DFT results

SCAN predicts that Ti3CN2 (space group Immm) (remark: doubtful: it includes the strain energy of another functional's geometry) has a heat of formation of -1.71 eV atom⁻¹.

PBE gives tistarite (dititanium trioxide) a heat of formation of -2.89 eV atom⁻¹. In experiments on it, the formation enthalpy is -1518 kJ/mol (298 K).

PBE gives rhombohedral LiAg7O4 (space group R-3m) (remark: doubtful: it includes the strain energy of another functional's geometry) a heat of formation of -0.28 eV atom⁻¹.

PBE predicts that orthorhombic LiNiF4 (space group Cmmm) has a heat of formation of -2.06 eV atom⁻¹.

PBEsol gives orthorhombic GeTiO3 (space group Amm2) (remark: doubtful: it includes the strain energy of another functional's geometry) a heat of formation of -2.23 eV atom⁻¹.

SevenNet-0 (machine-learned potential) gives hexagonal Ti3V3GeSi2 (space group P-6) a heat of formation of -0.64 eV atom⁻¹.

rVV10 gives trigonal In8MoSSe6 (space group P3m1) a heat of formation of -0.26 eV atom⁻¹.

PBE+D3(BJ) gives MgIn3 (space group Cmmm) (remark: doubtful: it includes the strain energy of another functional's geometry) a heat of formation of -0.05 eV atom⁻¹.

PBEsol predicts that orthorhombic BaFe2P2I2 (space group Immm) (remark: doubtful: the cells may differ in a second way, such as a distortion that only some of them made, so their differences needn't come from the stated change) has a heat of formation of -0.45 eV atom⁻¹.

PBEsol predicts that AgCu2Al (space group F-43m) has a heat of formation of -0.08 eV atom⁻¹.

PBEsol predicts that CsSr2AsI2 (space group P-6m2) has a heat of formation of -1.47 eV atom⁻¹.

PBE predicts that orthorhombic Mg3SnO4 (space group Cmmm) has a heat of formation of -2.06 eV atom⁻¹.